GdIrGe2 [Immm] by DFT (r2SCAN) → density 10.71 g/cm³, energy above competing phases -33 meV/atom, cohesive energy 5.57 eV/atom, states at Fermi level 0.30 per eV per atom
dysprosium cobalt germanide DyCo2Ge2 [I4/mmm] by DFT (r2SCAN) → density 9.01 g/cm³, energy above competing phases -66 meV/atom, states at Fermi level 0.49 per eV per atom
calcium iron boride CaFe4B4 [P42/n] by r²SCAN+rVV10 → density 5.40 g/cm³, energy above competing phases 42 meV/atom, cohesive energy 5.49 eV/atom, states at Fermi level 0.15 per eV per atom
potassium palladium selenide KPd2Se3 [R-3m] by DFT (r2SCAN) → density 5.31 g/cm³, energy above competing phases -11 meV/atom, cohesive energy 3.47 eV/atom
Sb8Te9 [R-3m] by r²SCAN+rVV10 → density 6.37 g/cm³, energy above competing phases 3 meV/atom, cohesive energy 2.76 eV/atom, states at Fermi level 0.01 per eV per atom
Ge3TeSe2 [P-3m1] by r²SCAN+rVV10 → density 5.44 g/cm³, energy above competing phases 20 meV/atom, cohesive energy 3.50 eV/atom, states at Fermi level 0.08 per eV per atom
GeMoO4 [C2/m] by DFT (PBEsol) → density 6.34 g/cm³, energy above competing phases 30 meV/atom, states at Fermi level 0.19 per eV per atom
NaCeMo2O8 [I-4] by r²SCAN+U → density 4.91 g/cm³, energy above competing phases -41 meV/atom
Er2Mn2Si2C [C2/m] by DFT (r2SCAN) → density 7.62 g/cm³, energy above competing phases -38 meV/atom, states at Fermi level 0.46 per eV per atom
strontium silver zirconium sulfide Sr2Ag2ZrS5 [C2/m] by DFT (r2SCAN) → density 4.73 g/cm³, energy above competing phases 13 meV/atom, cohesive energy 4.54 eV/atom
Sc2MgHg [Fm-3m] by r²SCAN+rVV10 → density 6.05 g/cm³, energy above competing phases 59 meV/atom, cohesive energy 3.03 eV/atom, states at Fermi level 0.72 per eV per atom
chalcopyrite zinc silicon diarsenide [I-42d] by DFT (r2SCAN) → density 4.71 g/cm³, energy above competing phases -111 meV/atom; vs experiment: density = 4.7 g/cm³ (chalcopyrite)
Zn2SnGeN4 [Pmn21] by DFT (r2SCAN) → density 6.36 g/cm³, energy above competing phases 11 meV/atom, cohesive energy 3.86 eV/atom
Ca4Cu [Cmcm] by DFT (r2SCAN) → density 2.10 g/cm³
Zr-Ir-In compound Zr2Ir3In2 [R-3m] by DFT (r2SCAN) → density 12.28 g/cm³, energy above competing phases 0 meV/atom, cohesive energy 6.09 eV/atom, states at Fermi level 0.27 per eV per atom
Sc8C2N3 [C2/m] by DFT (PBEsol) → density 3.75 g/cm³, energy above competing phases 130 meV/atom, states at Fermi level 0.96 per eV per atom
K3In4Bi4 [I4/mmm] by r²SCAN+rVV10 → density 5.82 g/cm³, energy above competing phases 39 meV/atom, cohesive energy 2.45 eV/atom, states at Fermi level 0.26 per eV per atom
hafnium zinc antimonide Hf2ZnSb3 [P-4m2] by DFT (r2SCAN) → density 9.86 g/cm³, energy above competing phases 0 meV/atom, cohesive energy 4.09 eV/atom, states at Fermi level 0.45 per eV per atom
LiC6 [P6/mmm] by DFT (r2SCAN) → density 2.22 g/cm³, energy above competing phases 2 meV/atom, cohesive energy 6.78 eV/atom, states at Fermi level 0.16 per eV per atom
strontium copper oxide Sr4Cu2O7 [P21/c] by r²SCAN+rVV10 → density 5.52 g/cm³, energy above competing phases -37 meV/atom, cohesive energy 5.03 eV/atom
AgVOF4 [P21/c] by r²SCAN+rVV10 → density 4.90 g/cm³, energy above competing phases -78 meV/atom, cohesive energy 4.56 eV/atom
barium lanthanum oxide BaLa2O2 [P-3m1] by DFT (r2SCAN) → density 6.16 g/cm³, energy above competing phases 239 meV/atom, cohesive energy 5.33 eV/atom, states at Fermi level 0.39 per eV per atom
Sb8Te3 [R-3m] by r²SCAN+D4 → density 6.44 g/cm³, energy above competing phases 6 meV/atom, states at Fermi level 0.05 per eV per atom
technetium phosphide Tc3P [I-42m] by DFT (r2SCAN) → density 9.95 g/cm³, energy above competing phases -25 meV/atom, cohesive energy 5.92 eV/atom, states at Fermi level 0.64 per eV per atom